Compound  Case  Functional  Result
Pt_2 cluster on 1L-MoTe2  lowest flat-lying form  r2SCAN+rVV10  minimum intra-cluster Pt-Pt bond length 3.34 Å; shortest interatomic distance to Te in the surface 2.48 Å; cluster charge by Bader (QTAIM) partitioning -0.94 e; ms of the cluster (Hirshfeld, net) 0.0 μ_B; adhesion energy relative to the free cluster frozen in its supported geometry (positive = bound) 6.10 eV
6-atom platinum cluster supported on monolayer PtSe2 in the 1T phase  lowest heaped or upright form  r2SCAN+rVV10  minimum intra-cluster Pt-Pt bond length 2.55 Å; shortest interatomic distance to Se in the surface 2.28 Å; cluster charge by Bader (QTAIM) partitioning -0.37 e; ms of the cluster (Hirshfeld, net) 0.0 μ_B; adhesion energy relative to the free cluster frozen in its supported geometry (positive = bound) 7.00 eV